With DFT-r2SCAN, we obtain for PtNi3Ca2Ge4 (space group P-4m2) a Bader partial charge averaged over Ca sites of 1.40 e, a Bader partial charge averaged over Ni sites of -0.38 e, a Bader partial charge averaged over Pt sites of -1.06 e and a Bader partial charge averaged over Ge sites of -0.15 e.